DFT results

Calculations on SrSnN (P4/nmm) with HSE12s yield a bulk modulus K of 70 GPa.
With GGA-PBEsol, we obtain for rhombohedral EuSnSeTe (R-3m) a bulk modulus K of 46 GPa.
With GGA-PBEsol, we obtain for rhombohedral Mg3VRh4 (R-3m) a bulk modulus K of 155 GPa.
Calculations on Hf3N (P6322) with PET-OMat-S (machine-learned potential) yield a bulk modulus K of 140 GPa.